Crystal & Space group & Method & Computed direct band gap [eV] & experiment \\
\hline
cubic indium fluoride (InF3) & Pm-3m & GW (G₀W₀@PBE) & 7.707 & InF3 (R-3c): band gap = 8.2 eV \\